First-principles data

Hf-Ag-Cd compound Hf2AgCd (P4mm), biaxially strained by -1.5% in the (001) plane by DFT-PBE => average DOS within approximately ±0.2 eV of the Fermi level 0.438 states/eV per atom, ⟨vF⟩ 4.976 10⁵ m/s, E_strain 2.633 meV/atom, average in-plane stress (σxx + σyy)/2 (tensile > 0) -1.410 GPa